First-principles data

crystal & symmetry & experiment & theory & spin magnetization [T] \\
\hline
Pd2MnSn & Fm-3m, cubic & saturation moment per atom = 1.05 μB & r2SCAN + spin-orbit coupling & 0.77 \\
Mn2RhGe & F-43m, cubic & - & r2SCAN + spin-orbit coupling & 0.06 \\
GdLu(PO4)2 & I-4m2, tetragonal & - & r2SCAN + spin-orbit coupling & 0.57 \\
EuMgF4 & Cmcm & - & r2SCAN + spin-orbit coupling & 1.01 \\
VMnRuAl & F-43m, cubic & - & r2SCAN + spin-orbit coupling & 0.23 \\
ZrMnNi6 & P4/mmm, tetragonal & - & r2SCAN + spin-orbit coupling & 0.70 \\
Fe2RhSn & F-43m, cubic & - & r2SCAN + spin-orbit coupling & 1.16 \\
TaFeRu2 & Fm-3m, cubic & - & r2SCAN + spin-orbit coupling & 0.95 \\
WFe4Ni & F-43m, cubic & - & r2SCAN + spin-orbit coupling & 1.27 \\
CuNiGeS4 & Imma, orthorhombic & - & r2SCAN + spin-orbit coupling & 0.10 \\
Y3Fe7Al2 & R-3m, rhombohedral & - & r2SCAN + spin-orbit coupling & 0.80 \\
Ti2Co3Ni & R-3m, rhombohedral & - & r2SCAN + spin-orbit coupling & 0.44 \\
CuMnCr4S8 & F-43m, cubic & - & r2SCAN + spin-orbit coupling & 0.75 \\
CrFe3B2 & Fmm2, orthorhombic & - & r2SCAN + spin-orbit coupling & 1.54 \\
TiFe4Al8 & I4/mmm & - & r2SCAN + spin-orbit coupling & 0.38 \\
inverse Heusler Mn2CoSi & - & - & r2SCAN + spin-orbit coupling & 0.78 \\
VFe4Rh & Cmmm, orthorhombic & - & r2SCAN + spin-orbit coupling & 1.47 \\
V6FeGa & Pm-3 & - & r2SCAN + spin-orbit coupling & 0.08 \\
Tl2Zn3TcF12 & R-3m, rhombohedral & - & r2SCAN + spin-orbit coupling & 0.12 \\
AgCuCr4Se8 & F-43m, cubic & - & r2SCAN + spin-orbit coupling & 0.43 \\
Ti2Mn3Si4 & Cmce & - & r2SCAN + spin-orbit coupling & 0.37 \\
Sc3MgCo2 & P4/mmm, tetragonal & - & r2SCAN + spin-orbit coupling & 0.11 \\
LiGdCl4 & I41/a, tetragonal & - & r2SCAN + spin-orbit coupling & 0.59 \\
NaEuIrH6 & F-43m, cubic & - & r2SCAN + spin-orbit coupling & 0.82 \\